Calculations on N on S's site in 2H-MoS2 (P63/mmc) (2H polytype, at the measured lattice, charge -1, atom: Mo with 1 N at 2.02 Å and 5 S at 2.41 to 2.42 Å, 2.0 Å from the defect) with r2SCAN yield a ground-state q_Bader(Mo) of 1.39 e and a shift in the QTAIM atomic charge of Mo from its value in the defect-free crystal of 0.13 e.
Calculations on perovskite SrTiO₃:Ca (5 Ca_Sr per 8 f.u.) (one quasi-random cell, stress-free, space group Pm, pseudocubic axes a ≤ b ≤ c) with PBEsol (remark: not checked against measurements; the perovskite cell's tilts and polarity may come from its cation order; the cell is polar, so this may be a frozen ferroelectric's response; omits the quantum motion that keeps real SrTiO3 non-polar; includes local shifts around the defects) yield a polarization estimated from nominal ionic charges of 14.9 μC cm⁻².
Calculations on gaseous Co(SiH3)⁺ (quartet, cation of: (silyl)cobalt) with r2SCAN-D4//ωB97X-D3(BJ) (remark: the doublet is spin-contaminated, so the true gap may differ much) yield an E_elec(S = 1/2) − E_elec(S = 3/2) of 0.15 eV.
Calculations on a neutral H atom interacting with a neutral Ag atom in vacuum (lowest electronic state found, spin-unrestricted) with scalar-relativistic r2SCAN yield a difference between the numbers of majority- and minority-spin electrons at 0.6 Å of 0.00, a difference between the numbers of majority- and minority-spin electrons at 0.7 Å of 0.00, a difference between the numbers of majority- and minority-spin electrons at 0.8 Å of 0.00, a difference between the numbers of majority- and minority-spin electrons at 0.9 Å of 0.00, a difference between the numbers of majority- and minority-spin electrons at 1 Å of 0.00 and a difference between the numbers of majority- and minority-spin electrons at 1.1 Å of 0.00.